rev-vdW-DF2 run on Rh(111) with adsorbed CNH finished: shortest C–Rh bond length between adsorbate and surface = 2.04 angstrom, C-N bond length of the adsorbed species = 1.25 angstrom, N-H bond length of the adsorbed species = 1.02 angstrom